PET-OMAD-S (machine-learned potential) gives ordered LiTa0.5Nb0.5O3 [R3, #146] (+2.4% uniaxial strain along [1-100]) a strain energy per atom of 3.199 meV/atom and a uniaxial stress (tension positive) of 4.007 GPa.
PET-OMat-S (machine-learned potential) predicts that ordered Sn0.2Ge0.1Si0.7 [Cm, #8] (+2% biaxial strain in the (010) plane, other dimensions held) has a strain energy per atom of 9.530 meV/atom and a ⟨σ∥⟩ (tension positive) of 3.156 GPa.
DFT-r2SCAN predicts that marcasite-type FeP2 (+4.5% biaxial strain in the (001) plane) has a strain energy per atom of 70.82 meV/atom and a ⟨σ∥⟩ (tension positive) of 18.33 GPa.
PET-OMat-S (machine-learned potential) predicts that ordered KTa0.5Nb0.5O3 [P4/mmm, #123] (+2.4% shear strain between [100] and [001]) has a strain energy per atom of 2.190 meV/atom and a shear stress of 2.212 GPa.
PET-OMAD-S (machine-learned potential) gives SnGaCu6 [Pmm2, #25] (+0.8% biaxial strain in the (001) plane) a strain energy per atom of 0.839 meV/atom and a ⟨σ∥⟩ (tension positive) of 1.314 GPa.
DFT-PBEsol predicts that In4GaP3Sb2 [R3m] (-4.5% biaxial strain in the (11-20) plane, other dimensions held) has a strain energy per atom of 50.82 meV/atom and a ⟨σ∥⟩ (tension positive) of -7.037 GPa.
MACE-MPA-0+D3(BJ) (machine-learned potential) gives GaLuO3 [P3m1, #156] (-3.6% biaxial strain in the (0001) plane, other dimensions held) a strain energy per atom of 44.38 meV/atom and a ⟨σ∥⟩ (tension positive) of -17.79 GPa.
PET-OMAD-S+D3(BJ) (machine-learned potential) predicts that InGa3Se3S [P3m1] (+2% biaxial strain in the (0001) plane) has a strain energy per atom of 6.235 meV/atom and a ⟨σ∥⟩ (tension positive) of 2.099 GPa.
MACE-MPA-0 (machine-learned potential) predicts that BaSrHf2O6 [Cmmm] (-1.5% uniaxial strain along [100]) has a strain energy per atom of 2.548 meV/atom and a uniaxial stress (tension positive) of -3.835 GPa.
PET-OMat-S (machine-learned potential) gives ordered MnS0.5Te0.5 [P-6m2, #187] (+3.6% shear strain between [11-20] and [0001]) a strain energy per atom of 2.075 meV/atom and a shear stress of 0.964 GPa.
Stillinger-Weber (force field) predicts that ordered CdS0.5Se0.5 [P3m1, #156] (+0.75% biaxial strain in the (0001) plane) has a strain energy per atom of 1.129 meV/atom and a ⟨σ∥⟩ (tension positive) of 0.915 GPa.
PET-OMat-S (machine-learned potential) gives CuAu-ordered Ga0.5Al0.5As (-1% biaxial strain in the (001) plane) a strain energy per atom of 1.570 meV/atom and a ⟨σ∥⟩ (tension positive) of -1.073 GPa.
PBE+D3 predicts that CeSrO3 [P3m1, #156] (+2.4% biaxial strain in the (0001) plane) has a strain energy per atom of 11.46 meV/atom and a ⟨σ∥⟩ (tension positive) of 4.875 GPa.
PET-OMAD-S (machine-learned potential) gives ordered Ge0.75Si0.25O2 [Cmmm, #65] (+1% biaxial strain in the (001) plane) a strain energy per atom of 2.101 meV/atom and a ⟨σ∥⟩ (tension positive) of 3.608 GPa.
DFT-PBEsol gives SnSi2CGe2 [P3m1, #156] (-3% uniaxial strain along [0001]) a strain energy per atom of 10.54 meV/atom and a uniaxial stress (tension positive) of -5.752 GPa.
PET-OMat-S (machine-learned potential) predicts that GeSi2O6 [C2] (+2% uniaxial strain along [001]) has a strain energy per atom of 1.491 meV/atom and a uniaxial stress (tension positive) of 1.746 GPa.